First-principles data

Within RPBE//r²SCAN+rVV10, the reaction O-Co(C5H5)* + H2S → O-Co(SH)* + CpH (co-reactant's ligand exchange; following O-H* + CoCp2 → O-Co(C5H5)* + CpH; the grafted Co is bonded to one O and one OH of the surface) on silanol-terminated SiO₂(101) in the α-cristobalite structure, αOH = 4.9 OH/nm² (single silanols only) (1.63 nm² cell) (remark: not checked against measurements; its electronic state is in doubt; the reference surface isn't in its lowest form) is found to have a ΔE_ads before reaction (negative if bound) of -0.63 eV, a net reaction energy including product desorption, from separated reactants to separated products of 0.11 eV, an energy of reaction from isolated reactants to isolated products, at the best site identified of 0.04 eV and a product-complex energy relative to the separated reactants (products adsorbed, not yet desorbed) of -0.46 eV.